r²SCAN + transition-state theory run on H_O defect, a single H in place of O, in a-InGaZnO4, mean over sites (remark: a learned potential made the glass; not checked against measurements; in r2SCAN it would probably ionise first at some sites) finished: log10 k_hop(100 °C) in s⁻¹, minimum-Ea transfer of H from a metal cation to a lattice oxygen giving OH, charge state +1 = -2.7, log10 k_hop(250 °C) in s⁻¹, minimum-Ea transfer of H from a metal cation to a lattice oxygen giving OH, charge state +1 = 1.8, log10 k_hop(400 °C) in s⁻¹, minimum-Ea transfer of H from a metal cation to a lattice oxygen giving OH, charge state +1 = 4.4